{"compound": "GeSb2Te4", "system": "2D form, uniaxially strained by +2% along a shortest lattice vector, transverse dimensions unchanged", "method": "DFT (PBE)", "strain-induced change in total energy [meV per atom]": 2.409, "uniaxial stress (tension positive) [N/m]": 1.695}
{"compound": "CdHgZnSe3", "space_group": "Imm2", "system": "-0.75% uniaxial strain along [100]", "method": "Stillinger-Weber (force field)", "strain-induced change in total energy [meV per atom]": 0.349, "uniaxial normal stress (compression negative) [GPa]": -0.572}
{"compound": "GaVO4", "space_group": "Pmc2_1", "system": "under biaxial strain of -1% in the (001) plane", "method": "DFT (PBE)", "strain-induced change in total energy [meV per atom]": 1.651, "mean in-plane stress (negative in compression) [GPa]": -2.097}
{"compound": "W2MoO9", "space_group": "Cmmm", "system": "under biaxial strain of +1.6% in the (001) plane", "method": "PW91", "strain-induced change in total energy [meV per atom]": 10.38, "mean in-plane stress (negative in compression) [GPa]": 6.590}
{"compound": "In2GaAlO6", "space_group": "P-6m2", "system": "under biaxial strain of -2% in the (11-20) plane", "method": "DFT (PBEsol)", "strain-induced change in total energy [meV per atom]": 8.246, "mean in-plane stress (negative in compression) [GPa]": -5.561}
{"compound": "Ga2Al4AsPSb4", "space_group": "P3m1", "system": "under biaxial strain of -0.8% in the (0001) plane", "method": "PET-OMAD-S (machine-learned potential)", "strain-induced change in total energy [meV per atom]": 1.300, "mean in-plane stress (negative in compression) [GPa]": -0.988}
{"compound": "TlGaTi2S6", "space_group": "Pmm2", "system": "+1.6% biaxial strain in (001), no Poisson relaxation", "method": "DFT-LDA", "strain-induced change in total energy [meV per atom]": 5.399, "mean in-plane stress (negative in compression) [GPa]": 2.409}
{"compound": "HfGeSi4N8", "space_group": "Pm", "system": "+1.2% biaxial strain in the (001) plane", "method": "GFN1-xTB (tight binding)", "strain-induced change in total energy [meV per atom]": 2.616, "mean in-plane stress (negative in compression) [GPa]": 2.800}
{"compound": "MoWO6", "space_group": "P4mm", "system": "+1.2% biaxial strain in the (110) plane", "method": "WC", "remark": "doubtful: the cells may differ in a second way, such as a distortion that only some of them made, so their differences needn't come from the stated change", "strain-induced change in total energy [meV per atom]": 4.451}
{"compound": "AlB2N3", "space_group": "P63mc", "system": "+0.5% biaxial strain in the (0001) plane", "method": "DFT (PBEsol)", "strain-induced change in total energy [meV per atom]": 0.742, "mean in-plane stress (negative in compression) [GPa]": 3.348}
{"compound": "BaSrZr2O6", "space_group": "P4/mmm", "system": "+2.4% uniaxial strain along [001]", "method": "DFT (PBE)", "strain-induced change in total energy [meV per atom]": 6.357, "uniaxial normal stress (compression negative) [GPa]": 5.741}
{"compound": "MoN", "space_group": "P6_3/mmc", "system": "under biaxial strain of -1% in the (0001) plane", "method": "PET-OMAD-S (machine-learned potential)", "strain-induced change in total energy [meV per atom]": 3.697, "mean in-plane stress (negative in compression) [GPa]": -6.146}